HSE06 hybrid DFT gives Ti_{Hf}-Zr_{Hf} in monoclinic hafnium(IV) oxide (charge +1, spin 1/2, about C1 symmetry, nucleus: Hf with 7 O at 2.03 to 2.27 Å, 2.27 Å from the atom with the most spin) a local spin population from Voronoi analysis of -0.010 electrons, a net p-electron spin within the atom's projector augmented-wave sphere of -0.001 electrons and an integrated d spin density inside the atomic PAW sphere of -0.010 electrons.
HSE06 hybrid DFT gives Sn_{Si}-Cu_{i} in diamond cubic elemental silicon (charge 0, spin 1/2, about C2v symmetry, nucleus: Si with 4 Si at 2.36 to 2.39 Å and 1 Cu at 2.44 Å, 2.44 Å from the atom with the most spin, mean of 2 alike) (remark: probably depends on the cell's size) a local spin population from Voronoi analysis of 0.018 electrons, a s-orbital spin population in the atom's PAW sphere of 0.003 electrons, a net p-electron spin within the atom's projector augmented-wave sphere of -0.001 electrons and an integrated d spin density inside the atomic PAW sphere of 0.005 electrons.
r2SCAN on HSE06 geometries predicts that a W_{Si} center in β-carborundum (3C polytype, charge 0, spin 1, about Td symmetry, nucleus: C with 3 Si at 1.87 Å and 1 W at 2.03 Å, 2.03 Å from the atom with the most spin, mean of 4 alike) has a local spin population from Voronoi analysis of 0.052 electrons.
DD-PBE0 on HSE06 geometries predicts that Hf on Si's site next to Hf on Si's site in α-quartz SiO2 in P3221 (charge +1, spin 1/2, about C1 symmetry, nucleus: Hf with 6 O at 1.90 to 2.84 Å, part of the defect, 2.14 Å from the atom with the most spin) has a local spin population from Voronoi analysis of -0.019 electrons.
HSE06 hybrid DFT predicts that a Mn_{Ga} center in zincblende gallium monophosphide (charge 0, spin 2, about C3v symmetry, nucleus: P with 3 Ga at 2.34 to 2.35 Å and 1 Mn at 2.40 Å, 2.4 Å from the atom with the most spin, mean of 3 alike) has a local spin population from Voronoi analysis of -0.026 electrons, a s-orbital spin population in the atom's PAW sphere of -0.002 electrons, a net p-electron spin within the atom's projector augmented-wave sphere of -0.043 electrons and an integrated d spin density inside the atomic PAW sphere of 0.007 electrons.
r2SCAN on HSE06 geometries gives F on O's site next to interstitial H in HfSiO4 in I41/amd (charge -1, spin 1/2, about C1 symmetry, nucleus: O with 1 Si at 1.65 Å and 2 Hf at 2.16 to 2.22 Å, 4.43 Å from the atom with the most spin) (remark: this charge is never the stable one) a local spin population from Voronoi analysis of 0.002 electrons.
PBEsol on HSE06 geometries predicts that interstitial vanadium (V, which isn't a vacancy) in diamond-cubic Ge in Fd-3m (at the measured lattice, charge +1, spin 2, about Td symmetry, nucleus: Ge with 4 Ge at 2.43 to 2.45 Å, 5.01 Å from the atom with the most spin, mean of 4 alike) (remark: not a gapped ground state in this method) has a local spin population from Voronoi analysis of 0.018 electrons.
PBEsol on HSE06 geometries gives a Zn_{Hf} center in hafnium zirconate in #7 (polar orthorhombic phase, Hf and Zr in alternate (001) planes, charge -1, spin 1/2, about C1 symmetry, nucleus: Hf with 7 O at 2.03 to 2.27 Å, 4.69 Å from the atom with the most spin) (remark: this charge is never the stable one) a local spin population from Voronoi analysis of 0.001 electrons.
r2SCAN on HSE06 geometries predicts that B_{Ga}-O_{As} in zincblende gallium monoarsenide (charge 0, spin 1/2, about C3v symmetry, nucleus: Ga with 4 As at 2.46 Å, 7.62 Å from the atom with the most spin, mean of 3 alike) (remark: this charge is never the stable one) has a local spin population from Voronoi analysis of 0.005 electrons.
r2SCAN on HSE06 geometries predicts that Sn on Ge's site next to a vacancy of Si in zinc-blende SiGe in F-43m (an ordered alloy, charge -1, spin 1/2, about Cs symmetry, nucleus: Si with 4 Ge at 2.39 to 2.40 Å, 7.14 Å from the atom with the most spin, mean of 2 alike) (remark: sensitive to the k-mesh) has a local spin population from Voronoi analysis of 0.013 electrons.
r2SCAN on HSE06 geometries predicts that a Mn_{Al} center in sapphire (aluminum(III) oxide) (charge -1, spin 5/2, about C3 symmetry, nucleus: Mn with 6 O at 1.99 to 2.21 Å, part of the defect and with the most spin) has a local spin population from Voronoi analysis of 4.527 electrons.
r2SCAN on HSE06 geometries gives a Tc_{Zr} center in monoclinic zirconium(IV) oxide (charge -1, spin 1, about C1 symmetry, nucleus: Zr with 7 O at 2.05 to 2.27 Å, 3.18 Å from the atom with the most spin) a local spin population from Voronoi analysis of 0.002 electrons.
HSE06 hybrid DFT predicts that Zr_{La}-O_{i} in hexagonal lanthanum sesquioxide in #164 (charge 0, spin 1/2, about Cs symmetry, nucleus: La with 7 O at 2.37 to 2.72 Å, 2.42 Å from the atom with the most spin) (remark: this charge is never the stable one) has a local spin population from Voronoi analysis of 0.014 electrons, a s-orbital spin population in the atom's PAW sphere of 0.002 electrons, a net p-electron spin within the atom's projector augmented-wave sphere of 0.008 electrons, an integrated d spin density inside the atomic PAW sphere of 0.003 electrons and a f-electron spin density integrated over the atomic PAW sphere of 0.002 electrons.
HSE06 hybrid DFT gives N_{O}-N_{O} in C-type yttrium sesquioxide (charge +3, spin 1/2, about C1 symmetry, nucleus: Y with 5 O at 2.15 to 2.31 Å and 1 N at 2.62 Å, 3.35 Å from the atom with the most spin) a local spin population from Voronoi analysis of 0.013 electrons, a s-orbital spin population in the atom's PAW sphere of 0.002 electrons, a net p-electron spin within the atom's projector augmented-wave sphere of 0.009 electrons, an integrated d spin density inside the atomic PAW sphere of 0.009 electrons and a f-electron spin density integrated over the atomic PAW sphere of 0.002 electrons.
PBEsol on HSE06 geometries predicts that In_{Ga}-Zn_{Ga} in monoclinic gallium sesquioxide (charge 0, spin 1/2, on the Ga site with 4 O at a mean 1.84 Å and the Ga site with 6 O at a mean 2.00 Å, about Cs symmetry, nucleus: Ga with 4 O at 1.83 to 1.87 Å, 4.44 Å from the atom with the most spin, mean of 2 alike) has a local spin population from Voronoi analysis of 0.000 electrons.
DD-PBE0 on HSE06 geometries gives a Ni_{Sn} center in cassiterite (tin(IV) oxide) (charge +1, spin 1/2, about C2v symmetry, nucleus: Sn with 6 O at 2.05 to 2.09 Å, 3.63 Å from the atom with the most spin, mean of 2 alike) a local spin population from Voronoi analysis of -0.001 electrons.
HSE06 hybrid DFT gives Si_{In}-V_{In} in zincblende indium monophosphide in #216 (charge -1, spin 1/2, about C1 symmetry, nucleus: Si with 4 P at 2.24 to 2.33 Å, part of the defect, 4.98 Å from the atom with the most spin) a local spin population from Voronoi analysis of 0.000 electrons.